First-principles data

TiNBr2(ads) → TiNBr(ads) + Br(ads) on TiN(100) with mixed N/Ti termination
functional: harmonic transition-state theory on optB88-vdW//rev-vdW-DF2
remark: the same calculation in rev-vdW-DF2 missed its lab check on barriers; the saddle has no imaginary mode on a rigid slab
log10(k_1/s⁻¹), forward step, T = 200 °C: -1.2
log10(k_1/s⁻¹), forward step, T = 300 °C: 1.3
log10(k_1/s⁻¹), forward step, T = 400 °C: 3.0
common logarithm of the rate constant of the back reaction in s⁻¹ per site, at 300 °C and unit coverages: 9.9

O vacancy near the amorphous HfO2/amorphous Al2O3 interface, distance to interface 2 = 3.0 Å, in a-HfO2, Hf coordination number 2
functional: HSE
remark: one site in one model; a lower structure may be missing; this method missed its lab check
effective correlation energy U_eff at charge state +1: 0.40 eV

oxygen vacancy near the SiO2/Si(111) interface, distance to interface 2 = 3.8 Å, in a-SiO2, Si coordination number 2
functional: HISS
remark: one site in one model; a metastable level in HSE06; the same calculation in HSE06 missed its lab check
E_t − E_v (+2/+1), Si: 0.48 eV

the first transition state in the aqueous cleavage of the Ti-N bond of Ti(OH)3-NHTi(OH)3 (a cluster model of the oxidised surface of a nitride of Ti) by HF2⁻ with NH4⁺, 3 further explicit waters, etchant at 1 mol/L, its parts already together, a path on which the metal first binds the new group; at this point: Ti-F forms and H transfer
functional: B3LYP-D4/C-PCM
Ti–N distance to the leaving group: 2.155 angstrom
absolute value of the imaginary frequency: 458 cm^-1
bond-forming Ti–F distance: 2.094 angstrom
angle θ between the incipient bond and the bond to the leaving group (LG): 83 deg

SiO2(101) (α-cristobalite, 4.9 F/nm²), etch step (*O)2SiF2 + HF(g) + NH3(g) → (*O)SiF3 + *OH + NH3(g) (HF breaking the Si-O back bond, with NH3 as the proton's relay; once the site has reacted with 1 HF), lateral cell size: 1.63 nm²
functional: r²SCAN+rVV10
remark: the saddle covers only a later part of the step
outward dipole moment of the cell at the TS relative to the unreacted surface: 0.54 e Å

reaction cyclo[C(C)CCC(CC)CHCH]* → cyclo[C(C)CCC(C)CHCH]* + C* on Ru(10-15)
functional: rev-vdW-DF2
breaking C–C bond length in the transition state: 2.00 angstrom
imaginary frequency of the transition state (magnitude, rigid slab): 363 cm^-1
q_Bader(ads) at the TS: -2.04 e
ZPE correction to E_a,fwd: -0.05 eV

amorphous InGaZnO4, In atom (bonded to 5 O; 3.13 Å from the defect) at interstitial H (charge -1; as H on metal; nearest metals In at 1.7 Å, Ga at 2.4 Å, In at 2.6 Å, In at 3.1 Å and In at 3.2 Å)
functional: r²SCAN
remark: not checked against measurements; a learned potential made the glass; usually not the lowest form at this charge; without the cell's charged background, about 0.2 eV higher per unit of positive charge; with the core hole its sign may differ
ΔE_B(In 1s, initial state) with respect to the pristine-film In average: 0.23 eV
defect-induced initial-state shift in the In 1s binding energy of the same atom: -0.24 eV

reaction HfCl2Br⁺(g) → HfClBr⁺(g) + Cl(g)
functional: ωB97M-V//ωB97X-D3(BJ)
remark: not checked against measurements
dissociation energy D_0: 4.94 eV

wurtzite-structure AlN containing 8.33 at.% gallium and 8.33 at.% lanthanum relative to total cations, σ = 0, single SQS configuration, Al40Ga4La4N48
functional: r²SCAN
remark: the same calculation in r2SCAN+rVV10 missed its lab check
electronic dielectric constant in the basal plane: 4.79
electronic dielectric constant along [0001]: 4.89

subsurface H_i in RuAl(100) (Al termination), H coverage of 1.4 atoms/nm², most favorable site at most 2.15 Å beneath the surface
functional: rev-vdW-DF2
remark: has an imaginary mode, so a lower structure may lie near
vertical offset of H above the highest atoms of the clean substrate: -2.69 angstrom
H–Ru NN distance: 1.67 angstrom
H Bader charge: -0.45 e

a-In–Ga–Zn–O with cation ratio In:Ga:Zn = 3:2:1, In atom (bonded to 5 O at 2.02 to 2.54 Å), quenched structure 2, no defects
functional: r²SCAN
remark: such values missed their lab check, which had only other elements; a learned potential made the glass
indium-115 quadrupolar coupling C_Q: 238 MHz
quadrupole asymmetry parameter η: 0.89

CH3NCH* on Si-terminated NiSi2(111)
functional: rev-vdW-DF2
q_ads (Bader): -1.34 e
work-function difference between the surface with and without the adsorbate, one adsorbate per 1.15 nm²: -0.42 eV
largest harmonic frequency of the adsorbed species: 3009 cm^-1

ion-pair production in the gas phase (e + SiHFCl → SiHF⁺ + Cl⁻ + e)
functional: ωB97M-V//ωB97X-D3(BJ)
remark: not checked against measurements
thermochemical threshold E_th(0 K): 9.13 eV

interstitial H in the Rh(110) subsurface, H coverage of 1.6 atoms/nm², most favorable site at most 2.15 Å beneath the surface
functional: rev-vdW-DF2
vertical offset of H above the highest atoms of the clean substrate: -0.98 angstrom
H–Rh NN distance: 1.78 angstrom
H Bader charge: -0.06 e

W native oxide, modeled as a-WO3 with 4.1 OH/nm², butanethiol adsorbed, 1.46 nm² periodic slab model
functional: HSE06-D3(BJ)//r²SCAN+rVV10
remark: not checked against measurements; one patch of a glass that a learned potential made
molecular adsorption energy, E(surface + molecule) − E(surface) − E(molecule): -1.01 eV

gas-phase reaction ZnMeCl → ZnCl + Me
functional: a collision-limit estimate on r²SCAN-D4//PBE0-D3(BJ)
remark: not checked against measurements
log10 of the upper limit to the high-pressure-limit rate constant (s⁻¹) at 200 °C: -14.7
log10 of the upper limit to the high-pressure-limit rate constant (s⁻¹) at 300 °C: -9.0
log10 of the upper limit to the high-pressure-limit rate constant (s⁻¹) at 400 °C: -5.0

2H-tungsten(IV) selenide, Ba at the W position
functional: r²SCAN+rVV10
remark: this charge state isn't settled
barium Bader net charge at a total defect charge of 0: 1.13 e
barium Bader net charge at a total defect charge of -2: 1.07 e

Mo thermal ALD process Mo(CO)6/O2/H2 on Mo(110), doses: 10 Pa for 2 s then 100 Pa for 10 s then 100 Pa for 10 s, with 5 s purges
functional: a mean-field microkinetic model on RPBE//rev-vdW-DF2 (worse than guessing on published processes)
remark: this model missed its lab check; the model has no sink for the precursor's carbon, so any that stays limits growth; saturation is unsure, as dense layers rebuild the surface; unlimited, CVD-like growth from an endless supply of gas, with solid Mo2C favoured
net Mo deposition per ALD cycle at 200 °C: 110000 atoms/nm²
net Mo deposition per ALD cycle at 300 °C: 140000 atoms/nm²
net Mo deposition per ALD cycle at 400 °C: 88000 atoms/nm²

α-Ga2O3 (R-3c), Sn on Ga's site, charge +1, no free-carrier scattering, 1e20 defects/cm³, 300 K, relaxation-time approximation
functional: PBEsol (partly with r²SCAN force constants) + T-matrix and Boltzmann transport
remark: the same calculation in r2SCAN missed its lab check on dopants that give free carriers; the defect's scattering is probably a little low
phonon frequency f_50 at 50% of the accumulated κ_ph: 2.5 THz
phonon MFP Λ at κ_cum/κ_L = 50%: 64 nm

free-standing α-PbO2-type (Pbcn) SnO2(100) slab with 6 cation layers, indices in the a, b, c = 4.7, 5.7, 5.2 Å setting, adsorbate-free
functional: one-shot HSE06 on r²SCAN+rVV10 orbitals and geometries
remark: not checked against measurements; the k-mesh can miss a band edge
ionization energy averaged over both surfaces: 9.13 eV

a-In–Ga–Zn–O with cation ratio In:Ga:Zn = 1:3:2, Ga atom (bonded to 4 O; to 5 O without the defect; 3.59 Å from the defect) at an O vacancy (charge 0; the missing O was bonded to 3 Ga; nearest metals Ga at 1.4 Å, Ga at 1.7 Å, Ga at 1.9 Å, Zn at 3.5 Å and Zn at 3.5 Å)
functional: r²SCAN
remark: not checked against measurements; a learned potential made the glass; with the core hole its sign may differ
ΔE_B(Ga 1s, initial state) with respect to the pristine-film Ga average: -0.24 eV
defect-induced initial-state shift in the Ga 1s binding energy of the same atom: -0.09 eV

amorphous Si3N4, surface groups: 4.3 NH2/nm² + 4.3 NH/nm², tetrakis(dimethylamido)hafnium adsorbed on a full inhibitor layer of pivalic acid (bound by tBuCOOH + NH2* → C5H9O2* + NH3; 3.4 per nm²), 1.16 nm² slab cell, gas phase at 10 Pa
functional: transition-state theory on rev-vdW-DF2//r²SCAN+rVV10
remark: not checked against measurements; one patch of a glass that a learned potential made; the slab has a lower form; with estimated vibrations
log10 θ_eq of the intact molecule at 250 °C, neglecting reactions: -10.5

reaction Ir(cod)(Cp)* → Ir(Cp)* + cod* on Ir(211), cod: 1,5-cyclooctadiene
functional: optB88-vdW//rev-vdW-DF2
remark: this method puts whole depositions too far uphill
reaction energy E_rxn, non-interacting separate adsorbates: -3.35 eV

clean (001) face of TiSi2 in the C54 structure, surface Ti atom (bonded to 6 Si, and to 2 F of the adsorbate; level with the adsorbate-free surface's top heavy atom) beside intact adsorbed MoF6, adsorbed at a surface density of 0.64 × 10¹⁴ per cm²
functional: PBEsol ΔSCF on r²SCAN+rVV10 geometries
remark: its lab check passed, but had no case like this; the thin slab distorts; the surface is metastable, as it has a lower form; partly dissociated, with a bond stretched by over 18%; at best metastable, as a reacted form is lower; a bond of the surface opens
Ti 2p3/2 relative binding energy (substrate line set to zero): 0.96 eV